First-principles data

ordered ZnGe0.5Si0.5N2 (space group P2_1), strained +6.75% in shear between [001] and [010] by r2SCAN → mean distance to the nearest neighbour 1.840 Å, shortest distance from Ge to its first shell of neighbours 1.830 Å, longest distance from Ge to its first shell of neighbours 1.870 Å
BeGeBi2 (space group R3m) by LDA → density 7.765 g/cm³, mean distance to the nearest neighbour 2.550 Å, lattice constant a 4.232 Å, lattice constant c 20.66 Å, mean distance from the Bi site to its 4 nearest neighbours 2.610 Å
BiCs3SbBr9 (space group P3m1), strained +2.25% in shear between [11-20] and [1-100] by PBEsol → hole mass (harmonic mean over directions) 1.024 m_e, energy relative to the unstrained cell 0.319 meV/atom, shear stress 0.123 GPa
BiI3 (bismuth(III) iodide), two-dimensional (2D) nanosheet by r2SCAN → ionization energy 6.82 eV
VTaO4 (space group Cmmm) by vdW-DF2 → magnetic moment 0.33 μB per atom
PbSnO3 (lead metastannate) (space group Amm2) by PET-MAD-S 1.6 (machine-learned potential) → lowest optical phonon at the zone centre (negative if imaginary) -59.87 cm⁻¹
wurtzite aluminium antimonide, biaxially strained by +1% in the (11-20) plane, cell otherwise fixed by HSE06@PBE → calculated smallest direct gap 1.533 eV; vs lab value: unstrained AlSb (F-43m): smallest direct gap 2.32 eV
Mo2PS2 (space group R-3m), at 6 GPa by PBE+D3(BJ) → density of states within about 0.2 eV of the Fermi level 0.642 states/eV per atom